DFT results

compound; case; method; on-site IFC of S (isotropic) [eV/Å²]
diamond (carbon); substitutional S, charge +2; DFT (r2SCAN); 49.0